ordered MgS0.5Se0.5(100) (Pmmn) (7.5 Å film) was studied in GGA-PBEsol, where its E_vac − E_VBM equals 5.2 eV.

Within GGA-PBEsol, potassium hexafluorogermanate (K2GeF6) (Fm-3m) is found to have a theoretical band gap of 6.3 eV.